DFT results

* LiCu7O4 [C2/m, monoclinic]: MACE-MPA-0 (machine-learned potential) lowest zone-center optical phonon frequency (negative if imaginary) 47.87 cm⁻¹
* CoCu [P63/mmc, hexagonal]: PET-OMat-S (machine-learned potential) lowest zone-center optical phonon frequency (negative if imaginary) 85.66 cm⁻¹
* ordered Ga0.75Al0.25As [I-42m, tetragonal], (100) biaxial strain, ε = +0.5%: r²SCAN lowest zone-center optical phonon frequency (negative if imaginary) 84.62 cm⁻¹
* Be2BiBr [P3m1, trigonal], cell parameters taken from Be2BiI: PBE+D3(BJ) lowest zone-center optical phonon frequency (negative if imaginary) -141.4 cm⁻¹
* ordered W0.5Mo0.5S2 [P-6m2, hexagonal]: SevenNet-0+D3(BJ) (machine-learned potential) lowest zone-center optical phonon frequency (negative if imaginary) 28.25 cm⁻¹
* AlB2-type VB2 [P6/mmm], -2% biaxial strain in the (0001) plane: GGA-PBE lowest zone-center optical phonon frequency (negative if imaginary) 483.9 cm⁻¹
* ordered In0.5Ga0.5P [P3m1, trigonal]: GGA-PBE lowest zone-center optical phonon frequency (negative if imaginary) 61.98 cm⁻¹
* CuAu-ordered InGaSb2 [P-4m2], +2% biaxial strain in the (001) plane: PET-OMAD-S+D3(BJ) (machine-learned potential) lowest zone-center optical phonon frequency (negative if imaginary) 38.59 cm⁻¹
* pyrite-type ruthenium disulfide, at 3 gigapascals: GGA-PBEsol lowest zone-center optical phonon frequency (negative if imaginary) 182.2 cm⁻¹
* Ti2NbRu4Al [R-3m, rhombohedral]: PET-OMat-S (machine-learned potential) lowest zone-center optical phonon frequency (negative if imaginary) 151.4 cm⁻¹
* Cu2GaAlO4 [P-3m1]: PBEsol+D3 lowest zone-center optical phonon frequency (negative if imaginary) 52.74 cm⁻¹
* geversite (platinum diantimonide): GGA-PBE lowest zone-center optical phonon frequency (negative if imaginary) 72.27 cm⁻¹
* Ga2Al4PAs5 [Cm, monoclinic]: GFN1-xTB (tight binding) lowest zone-center optical phonon frequency (negative if imaginary) 47.24 cm⁻¹
* LiAuPbN2 [P-4m2]: GGA-PBE lowest zone-center optical phonon frequency (negative if imaginary) -90.69 cm⁻¹
* Ag2MnGeSe4 [I-42m, tetragonal]: PET-OMat-S (machine-learned potential) (remark: not the ground state) lowest zone-center optical phonon frequency (negative if imaginary) -52.55 cm⁻¹
* SnSi3CGe3 [Pmm2, orthorhombic]: GFN1-xTB (tight binding) lowest zone-center optical phonon frequency (negative if imaginary) 49.08 cm⁻¹
* PbBeS2 [R-3m, rhombohedral]: SevenNet-l3i5 (machine-learned potential) lowest zone-center optical phonon frequency (negative if imaginary) -288.2 cm⁻¹
* GeSi3 [Pmn21], -1.5% biaxial strain in the (010) plane: Tersoff (force field) lowest zone-center optical phonon frequency (negative if imaginary) 134.5 cm⁻¹
* PtNi3GeSi3 [Pm, monoclinic]: SevenNet-l3i5 (machine-learned potential) lowest zone-center optical phonon frequency (negative if imaginary) 96.57 cm⁻¹
* ordered Ga0.6Al0.4As0.6Sb0.4 [I-4m2, tetragonal]: CHGNet 0.3.0+D3(BJ) (machine-learned potential) lowest zone-center optical phonon frequency (negative if imaginary) -48.27 cm⁻¹
* ReSeTe, 2D sheet: PET-OMat-S (machine-learned potential) lowest zone-center optical phonon frequency (negative if imaginary) 133.2 cm⁻¹
* Pb2OSe [P-4m2]: LDA lowest zone-center optical phonon frequency (negative if imaginary) -164.1 cm⁻¹
* ordered Ge0.375Si0.625 [Cmm2, orthorhombic], uniaxial [010] strain of +1.6%, laterally clamped: GGA-PBEsol lowest zone-center optical phonon frequency (negative if imaginary) 86.91 cm⁻¹
* hexagonal diamond tin: GGA-PBE lowest zone-center optical phonon frequency (negative if imaginary) 29.84 cm⁻¹
* MgAuF3 [Pm-3m]: PET-MAD-S 1.6 (machine-learned potential) lowest zone-center optical phonon frequency (negative if imaginary) 91.06 cm⁻¹
* Ag2S (silver sulfide) [Cmcm, orthorhombic], (001) biaxial strain, ε = -1.5%: LDA lowest zone-center optical phonon frequency (negative if imaginary) 36.10 cm⁻¹
* GeSe (germanium selenide), 2D sheet, ε = +4.8% along the shortest lattice translation, zero transverse strain: PET-OMAD-S (machine-learned potential) lowest zone-center optical phonon frequency (negative if imaginary) 70.04 cm⁻¹
* ordered In0.5Ga0.5As [P3m1, trigonal], (0001) biaxial strain, ε = -1.6%: GGA-PBEsol lowest zone-center optical phonon frequency (negative if imaginary) 34.07 cm⁻¹
* ordered Ge0.7Si0.3 [R3m, rhombohedral]: Tersoff (force field) lowest zone-center optical phonon frequency (negative if imaginary) 61.91 cm⁻¹
* ScBN2 [R3m, rhombohedral], cell parameters taken from InBN2: GGA-PBE lowest zone-center optical phonon frequency (negative if imaginary) -119.9 cm⁻¹
* ordered In0.2Ga0.8Sb [Imm2, orthorhombic]: SevenNet-l3i5 (machine-learned potential) lowest zone-center optical phonon frequency (negative if imaginary) 36.43 cm⁻¹
* Ga3Li [Pm-3m, cubic], (111) biaxial strain, ε = -2.4%: PET-OMAD-S (machine-learned potential) lowest zone-center optical phonon frequency (negative if imaginary) 81.98 cm⁻¹